Calculations on GaO in Pnnm with r2SCAN+rVV10 yield a proportion of the positive part of the thermal expansion coefficient α at 300 K cancelled by phonons with Grüneisen parameter γ < 0, from the r2SCAN functional of 9 %.
With r2SCAN+rVV10, we obtain for TeO2F2 in P2_1/c, no. 14 a proportion of the positive part of the thermal expansion coefficient α at 300 K cancelled by phonons with Grüneisen parameter γ < 0, from the r2SCAN functional of 0.00 %, a r²SCAN coefficient of thermal expansion along the direction of lowest expansion at 300 K of 2.3 ×10⁻⁶ K⁻¹ and a maximum directional CTE α_max (r2SCAN, 300 K) of 35.4 ×10⁻⁶ K⁻¹.